Calculated properties

[HSE06] K3Ag5F8 [Amm2] (remark: doubtful: the cell and its end members may not have kept one structure): energy of mixing ΔE_mix (reference states: AgF and KF, both in space group P63/mmc) = 20.31 meV per atom
[SCAN] Bi2SOTe [I-4m2] (remark: doubtful: it includes the strain energy of another functional's geometry): energy of mixing ΔE_mix (reference states: Bi2O2Te and Bi2S2Te, both in space group I4/mmm) = 193.5 meV per atom
[PBEsol] V10CuAu [C2/m] (remark: doubtful: it relaxed to a cell whose proportions differ from the given one's by over 8%): compression modulus = 198 GPa
[GAM] (10-10) La3CoGa3Sn2 surface [P-62m], thickness t = 19.2 Å: work function φ = 2.9 eV
[r2SCAN+rVV10] Mg5Ni [P-62m], Ca on the Mg site (next to 10 Mg and 2 Ni), substitution level 1/30: DOS within ~0.4 eV of EF = 0.426 states/eV per atom
[vdW-DF2] (101) La2Y4Sn3O2 surface [I4/mmm], thickness t = 4.6 Å: work function φ = 2.1 eV
[HSE06] (100) Mg2LaSnGe surface [I4mm], thickness t = 6.6 Å: calculated band gap = 0.0 eV
[HSE06] MgMnAu2 [P4/mmm], (110) surface, 11.3 Å film: DOS within ~0.2 eV of EF = 0.294 states/eV per atom, spin polarisation in the vicinity of the Fermi level = -10.44 %, highest spin magnetic moment among all atomic sites = 4.549 Bohr magnetons
[PET-OMAD-S (machine-learned potential)] Cu12AlGe3 [Im-3m]: VRH shear modulus G = 38.20 GPa, Hill Young's modulus EH = 104.2 GPa, maximum zone-centre vibrational frequency of the computational cell = 288.2 cm-1, energy of mixing ΔE_mix (reference states: Cu3Ge and Cu3Al, both in space group Pm-3m) = -0.366 meV per atom, ν_VRH = 0.363, longitudinal sound speed in the polycrystalline material = 4.549 km/s
[r2SCAN+D3(BJ)-ATM] Ca3Ir2B [C2/c]: E_form = -0.5 eV atom⁻¹
[r2SCAN] HfTiTaFe [Fmmm]: average volume per atom = 17 Å^3/atom
[PBEsol] (10-10) Ba2MgSn6 surface [P-3m1], thickness t = 6.0 Å (remark: doubtful): DOS within ~0.2 eV of EF = 0.422 states/eV per atom
[HSE06] Na2Nb2Se3S [P3m1]: a-axis length = 3.496 angstrom, lattice constant c = 14.75 angstrom
[PET-MAD-S 1.6 (machine-learned potential)] (11-20) KRhSe2 surface [P-3m1], thickness t = 9.6 Å: E_surf = 0.7 J m⁻²
[LDA] (10-11) Mg2Sc2Pt3 surface [R-3m], thickness t = 11.6 Å: work function φ = 2.6 eV
[MACE-MPA-0+D3(BJ) (machine-learned potential)] AlIn3Ga6P10 [P1]: average volume per atom = 22 Å^3/atom
[r2SCAN] (110) B2 ScZn surface, thickness t = 14.0 Å: DOS within ~0.2 eV of EF = 0.967 states/eV per atom
[PBEsol+D3(BJ)] In4PAsSb2 [Amm2], Te on the As site, substitution level 1/4: calculated ε(lowest unoccupied) − ε(highest occupied) = 0.000 eV
[HSE06] Sc4InS2 [P2_1/m], Se on the S site, substitution level 1/8: DOS within ~0.4 eV of EF = 0.483 states/eV per atom
[r2SCAN+D4] Ga2Se2Te [I4_1md], Sb on the Te site, substitution level 1/6: net magnetic moment of the simulation cell (spin only) = 1 Bohr magnetons, highest spin magnetic moment among all atomic sites = 0.373 Bohr magnetons
[r2SCAN+SOC] TaPt [Pmma], neutral missing Pt atom (site 1 of 2), 24-atom supercell, Ta-rich conditions (remark: doubtful: it includes the strain energy of another functional's geometry): E_f = 2.2 eV
[DD-r2SCANH] LiCd2GaTe4 [I-42m]: calculated band gap = 2.4 eV
[HSE06] (001) Au4Si surface [C222_1], thickness t = 7.8 Å: DOS within ~0.2 eV of EF = 0.280 states/eV per atom
[PBEsol] BeHg3S4 [Cm], neutral missing S atom (site 4 of 4), 32-atom supercell, referenced to the pure elements: E_f = 0.9 eV